Q: What does r2SCAN give for cubic rhenium trioxide?
A: The mean Bader basin volume (Re) is 9.2 Å³ and the mean Bader basin volume (O) is 13.8 Å³.

Task: estimate the r2SCAN result for BaScAsH$_2$ (Cmcm, orthorhombic).
Answer: mean Bader basin volume (Ba) 25.9 Å³, mean Bader basin volume (Sc) 11.3 Å³, mean Bader basin volume (As) 35.2 Å³ and mean Bader basin volume (H) 10.8 Å³

Task: estimate the r2SCAN+rVV10 result for Cs4RaCl6 (R-3c).
Answer: mean Bader basin volume (Cs) 39.1 Å³, mean Bader basin volume (Ra) 29.6 Å³ and mean Bader basin volume (Cl) 37.6 Å³

Task: estimate the r2SCAN+U result for In$_2$Cr$_2$F$_7$ (Cmmm, orthorhombic).
Answer: mean Bader basin volume (In) 19.3 Å³, mean Bader basin volume (Cr) 10.6 Å³ and mean Bader basin volume (F) 13.5 Å³

Q: What does r2SCAN give for La$_6$Ga$_2$Si (Immm, orthorhombic)?
A: The mean Bader basin volume (La) is 30.0 Å³, the mean Bader basin volume (Ga) is 29.3 Å³ and the mean Bader basin volume (Si) is 38.9 Å³.

Q: What does r2SCAN+rVV10 give for Rb$_2$GeTeS$_2$ (C2/m, monoclinic)?
A: The mean Bader basin volume (Rb) is 29.6 Å³, the mean Bader basin volume (Ge) is 15.5 Å³, the mean Bader basin volume (Te) is 51.5 Å³ and the mean Bader basin volume (S) is 36.6 Å³.

Task: estimate the r2SCAN result for Sc$_2$MgPd$_5$ (Pbam, orthorhombic).
Answer: mean Bader basin volume (Sc) 10.2 Å³, mean Bader basin volume (Mg) 5.5 Å³ and mean Bader basin volume (Pd) 20.6 Å³

Task: estimate the r2SCAN+U result for CaLaFeWO$_6$ (P1, triclinic).
Answer: mean Bader basin volume (Ca) 11.7 Å³, mean Bader basin volume (La) 17.5 Å³, mean Bader basin volume (Fe) 9.3 Å³, mean Bader basin volume (W) 9.5 Å³ and mean Bader basin volume (O) 12.8 Å³